First-principles data

amorphous InGaZnO4, O atom (neighbours Ga at 1.91 Å (which has 4 O), Ga at 1.94 Å (4 O), In at 2.20 Å (5 O), Zn at 2.24 Å (4 O); 3.59 Å from the defect) at an O vacancy (charge 0; the missing O was bonded to 1 In, 1 Ga and 2 Zn; nearest metals Ga at 1.7 Å, Zn at 1.8 Å, Zn at 2.3 Å, In at 2.4 Å and Zn at 3.2 Å) by LAK with a full core hole on r²SCAN geometries (remark: such values missed their lab check; a learned potential made the glass) => shift of the onset of the O K-edge absorption (relative to the same atom without the defect) 0.30 eV, shift of the centroid of the O K-edge absorption (relative to the same atom without the defect) -0.16 eV